First-principles data

We ran DFT-HSE06 on Ti₂CrZn in P4/mmm and found that its energy of formation is 0.1 eV per atom.

We ran optPBE-vdW on Pd₆NiAl in P4/mmm and found that its energy of formation is -0.3 eV per atom.

We ran DFT-r2SCAN on Mn₄Ga₂GeC in P-3m1 and found that its energy of formation is -0.1 eV per atom.

We ran DFT-PBEsol on Ta2TiGe3C6 in P3m1 and found that its energy of formation is 0.3 eV per atom.

When IrSn₂ in C2/m is calculated with DFT-r2SCAN, the energy of formation is -0.2 eV per atom.

We ran DFT-PBEsol on Ru₂Pt₂PdMn₂Ni in C2/m and found that its energy of formation is 0.0 eV per atom.

We ran DFT-r2SCAN on MgBePb4S6 in Cm and found that its energy of formation is -0.8 eV per atom.

We ran DFT-r2SCAN on Zn₆SSeTe₄ in Cm and found that its energy of formation is -0.5 eV per atom.

We ran DFT-r2SCAN on MgSnCl₆ in P312 and found that its energy of formation is -1.4 eV per atom.

When La₄Co₃Zn in Pmm2 is calculated with DFT-PBEsol, the energy of formation is -0.1 eV per atom.

We ran PET-OMat-S (machine-learned potential) on MgGeSi₂N₄ in I-4 and found that its energy of formation is -0.7 eV per atom.

We ran GAM on CH₂P₄ in P1 (remark: doubtful: it includes the strain energy of another functional's geometry) and found that its energy of formation is 0.2 eV per atom.

When Ca₃PbSe₄ in Imma is calculated with DFT (LDA) (remark: doubtful: it includes the strain energy of another functional's geometry), the energy of formation is -1.7 eV per atom.

We ran GAM on ordered ZrSe₂.₅S₀.₅ in Pm (remark: doubtful: it includes the strain energy of another functional's geometry) and found that its energy of formation is -0.7 eV per atom.

When Sr₂ZnF₆ in I4/mmm is calculated with TPSS (remark: doubtful: it includes the strain energy of another functional's geometry), the energy of formation is -3.3 eV per atom.

We ran DFT-HSE06 on Cd₂Hg₂SSe₃ in R3m (remark: doubtful: it includes the strain energy of another functional's geometry) and found that its energy of formation is -0.5 eV per atom.